- intermetallic Ta4NbRe3 [#47]: DFT-r2SCAN K0 269 GPa
- rubidium gold selenide (Rb6Au2Se) [#71]: r2SCAN+rVV10 K0 12 GPa